Computed values

Crystal, Symmetry, Case, Method, Result
CaC2-type cerium dicarbide(110) slab, -, 7.9 Å thick, DFT (r2SCAN), mean NN distance 1.705 angstrom; slab thickness d between the centres of the outermost atoms 5.451 angstrom; min. internuclear distance 1.288 angstrom
Mg7In2(10-11) slab, "P-31m, no. 162", 8.1 Å thick, DFT (r2SCAN), mean NN distance 2.987 angstrom; slab thickness d between the centres of the outermost atoms 6.187 angstrom; min. internuclear distance 2.937 angstrom
NaCl-type neptunium monoselenide(110) slab, -, 6.0 Å thick, DFT (PBEsol), mean NN distance 2.808 angstrom; slab thickness d between the centres of the outermost atoms 4.213 angstrom; min. internuclear distance 2.766 angstrom
SrTl, -, "(110)-cut slab, ≈8 Å thick, Sr → Li substitution at the outermost Sr sites", DFT (PBEsol), mean NN distance 3.172 angstrom; distance between the outermost atomic planes 5.266 angstrom; minimum distance d_min from a substitution site to any atom in the rest of the slab 3.032 angstrom
NaO2Cl(001) slab, "C2/c, no. 15", 11.4 Å thick, hybrid DFT (HSE06), mean NN distance 1.764 angstrom; slab thickness d between the centres of the outermost atoms 9.523 angstrom; min. internuclear distance 1.555 angstrom
SrNiF6(11-20) slab, "R-3m, no. 166", 10.7 Å thick, hybrid DFT (HSE06), mean NN distance 1.869 angstrom; slab thickness d between the centres of the outermost atoms 9.697 angstrom; min. internuclear distance 1.750 angstrom
VAl5, -, "(10-10) film, about 13 Å thick ({11-20} on the underlying hexagonal axes), with Ga for the outermost Al", DFT (PBEsol), mean NN distance 2.685 angstrom; distance between the outermost atomic planes 11.29 angstrom; minimum distance d_min from a substitution site to any atom in the rest of the slab 2.705 angstrom
BaCa3Pd, -, "(10-10)-cut slab, thickness: approx. 14 Å, indexing: ordered cell, substitution: La for outermost Ba", DFT (PBEsol), mean NN distance 3.007 angstrom; distance between the outermost atomic planes 10.91 angstrom; minimum distance d_min from a substitution site to any atom in the rest of the slab 3.581 angstrom
Mo8Ru(110) slab, "I4/mmm, no. 139", 13.2 Å thick, DFT (r2SCAN), mean NN distance 2.652 angstrom; slab thickness d between the centres of the outermost atoms 11.06 angstrom; min. internuclear distance 2.596 angstrom
Ti6Ir5(010) slab, "Cmmm, no. 65", 6.3 Å thick, DFT (r2SCAN), mean NN distance 2.578 angstrom; slab thickness d between the centres of the outermost atoms 4.407 angstrom; min. internuclear distance 2.490 angstrom
Au8AgZn6(10-11) slab, "R-3, no. 148", 11.9 Å thick, DFT (r2SCAN), mean NN distance 2.586 angstrom; slab thickness d between the centres of the outermost atoms 9.555 angstrom; min. internuclear distance 2.497 angstrom
SrCoRuGe2(100) slab, "I-4m2, no. 119", 6.2 Å thick, DFT (r2SCAN), mean NN distance 2.511 angstrom; slab thickness d between the centres of the outermost atoms 4.489 angstrom; min. internuclear distance 2.288 angstrom
TaIr(110) slab, "I4_1/amd, no. 141", 9.6 Å thick, DFT (r2SCAN), mean NN distance 2.624 angstrom; slab thickness d between the centres of the outermost atoms 7.936 angstrom; min. internuclear distance 2.525 angstrom
Hf5C4N, C2/m, "(100) surface, 18.7 Å film", DFT (r2SCAN), mean NN distance 2.228 angstrom; slab thickness d between the centres of the outermost atoms 17.46 angstrom; min. internuclear distance 2.078 angstrom
Fe3PtNi2(100) slab, "Cmmm, no. 65", 7.2 Å thick, DFT (PBEsol), mean NN distance 2.446 angstrom; slab thickness d between the centres of the outermost atoms 5.441 angstrom; min. internuclear distance 2.396 angstrom
Pb3SeTe2(100) slab, "Pmmn, no. 59", 8.9 Å thick, DFT (r2SCAN), mean NN distance 2.953 angstrom; slab thickness d between the centres of the outermost atoms 7.191 angstrom; min. internuclear distance 2.837 angstrom
PtGe2 (platinum digermanide), "Fm-3m, no. 225", "(110)-oriented surface, 10.6 Å thick", DFT (r2SCAN), mean NN distance 2.552 angstrom; slab thickness d between the centres of the outermost atoms 8.641 angstrom; min. internuclear distance 2.469 angstrom
Ta5W4Al, P4/mmm, "(110) surface, 4.6 Å film", DFT (r2SCAN), mean NN distance 2.633 angstrom; slab thickness d between the centres of the outermost atoms 3.196 angstrom; min. internuclear distance 2.583 angstrom
full-Heusler Ba2AuSb(110) slab, -, 8.6 Å thick, hybrid DFT (HSE06), mean NN distance 3.489 angstrom; slab thickness d between the centres of the outermost atoms 5.840 angstrom; min. internuclear distance 3.429 angstrom
RuNi2Al3(101) slab, "P4/mmm, no. 123", 11.2 Å thick, DFT (r2SCAN), mean NN distance 2.453 angstrom; slab thickness d between the centres of the outermost atoms 9.956 angstrom; min. internuclear distance 2.375 angstrom
PbCd3Se2Te2(010) slab, "Amm2, no. 38", 15.1 Å thick, hybrid DFT (HSE06), mean NN distance 2.728 angstrom; slab thickness d between the centres of the outermost atoms 14.55 angstrom; min. internuclear distance 2.607 angstrom
HgZn2Te3(010) slab, "Imm2, no. 44", 19.7 Å thick, hybrid DFT (HSE06), mean NN distance 2.666 angstrom; slab thickness d between the centres of the outermost atoms 18.33 angstrom; min. internuclear distance 2.598 angstrom
MgYAlGe2(11-20) slab, "P3m1, no. 156", 8.5 Å thick, DFT (r2SCAN), mean NN distance 2.626 angstrom; slab thickness d between the centres of the outermost atoms 6.767 angstrom; min. internuclear distance 2.499 angstrom
NiAu5, -, "(100) film, about 13 Å thick ({100} on the underlying tetragonal axes), with Ag for the outermost Au", DFT (PBEsol), mean NN distance 2.686 angstrom; distance between the outermost atomic planes 11.46 angstrom; minimum distance d_min from a substitution site to any atom in the rest of the slab 2.631 angstrom